First-principles data

compound, space group, system, method, "near-Fermi-level density of states (DOS, window half-width ≈ 0.2 eV) [states/eV per atom]"
(11-20) ordered Sc2In0.5Ga0.5N surface, "P-6m2, #187", 6.4-Å-thick slab, HSE, 0.461